* Pd₃V₂S₈, atomically thin sheet: optB86b-vdW EA 5.19 eV
* Y₆In₂CO (space group Fm3̄m, no. 225), neutral C self-interstitial, 30-atom cell, from the pure elements: DFT-HSE06 (remark: doubtful: it includes the strain energy of another functional's geometry) E_form 0.88 eV
* MgY2 (space group Cmcm), (001) surface, 13.5 Å film: DFT (LDA) (remark: doubtful: it includes the strain energy of another functional's geometry) surface energy γ 1.06 J/m^2
* CaLaPdCu (space group Pm, no. 6): DFT-HSE06 near-Fermi-level density of states (DOS, window half-width ≈ 0.4 eV) 0.560 states/eV per atom
* BaCu₂Te₂ (space group Pnma, no. 62): HSEsol calculated Eg 1.34 eV
* Nb₂WSe₂S₄ (space group Cm, no. 8): N12 near-Fermi-level density of states (DOS, window half-width ≈ 0.4 eV) 0.353 states/eV per atom
* (100)-oriented Ta₂WMn surface (space group Pmma, no. 51), 8.9 Å film: HISS+SOC calculated Eg 0.00 eV
* V₅MnFe₄ (space group P4/mmm, no. 123): DFT-PBEsol lowest optical phonon frequency at Γ (imaginary shown as negative) 73.29 1/cm